compound; symmetry; case; functional; remark; result
C3Nb2Zr2; C2/m; -; r²SCAN+rVV10; -; "ratio of the second-greatest to the greatest of the three principal plasma energies 0.75; share of sunlight that a flat surface absorbs 49 %; transmittance of daylight through a film 10 nm thick 28 %; plasmonic quality −ε1/ε2 at 633 nm 0.00; reflectance at 633 nm 48 %; contrast of the reflectance between polarisations at 633 nm 2 points"
distorted infinite-layer CaFeO2; -; -; Boltzmann equation in the hybrid HSE06; without scattering by spins; "ratio of the best direction's lattice thermal conductivity to the worst's at 300 K by the Boltzmann equation in HSE06 1.58; lattice thermal conductivity in its worst direction at 300 K by the Boltzmann equation in HSE06 5.92 W/(m K); mean lattice thermal conductivity in HSE06 at 300 K 8.2 W/(m K)"
Mg2CoTa2O8; C2/c; -; r²SCAN; without LO-TO splitting; highest zone-center phonon 849 cm-1
In3Mg5; Cmmm; (111)-oriented surface; r²SCAN+rVV10; -; surface energy 0.80 J/m2
In3S6Sc; R3; -; phonons at Γ and the response to a field (r²SCAN); -; "static permittivity, as AMSET was given it 19.8; polar phonon's effective energy 38 meV"
Ca4Al6O13; I-43m; (100) surface; r²SCAN+U; -; surface energy 1.68 J/m2
FNbO2; Cc; (11-1)-oriented surface; r²SCAN; -; surface energy 0.66 J/m2
Au2Bi2Ca3; Cmmm; (021)-oriented surface; GGA-PBEsol; -; surface energy 0.69 J/m2
β-PtO2; Pnnm; bands: hse06, direction: fastest, kelvin: 300, field: 20, length: 50, deformation: 0.5; ensemble Monte Carlo (on r²SCAN's valleys corrected by HSE06, with an input set by hand); with an input chosen by hand, still rising where the simulation ends; maximum drift velocity of electrons 0.69 10⁷ cm/s
ordered InTe0.5Se0.5; P-6m2; -; r²SCAN; -; theoretical least direct gap 0.48 eV
As2Mg5O10; P-1; -; r²SCAN+U; -; "shear modulus 44 GPa; Young's modulus 107 GPa"
Pb2YSbO6; C2/c; -; r²SCAN+rVV10; -; "density 8.39 g/cm³; energy above competing phases 3 meV/atom; cohesive energy 5.17 eV/atom"
Al2Se4Sr; Cccm; -; r²SCAN+rVV10; -; "shear modulus 23 GPa; Young's modulus 57 GPa"
Nb3Cu; P4/nmm; -; r²SCAN; -; "shear modulus 40 GPa; Young's modulus 110 GPa"
Sc2Si2Zn; C2/m; (20-1)-oriented surface; r²SCAN; -; surface energy 1.20 J/m2
Th2Hg3Sn3; Pmmm; spin-orbit: if heavy; the Boltzmann equation for a metal (r²SCAN, scaled by Ziman's formula, with PBEsol's spin-orbit correction); -; phonon-limited resistivity at 77 K by Ziman's formula in r2SCAN, with any correction for spin-orbit coupling 7.59 μΩ cm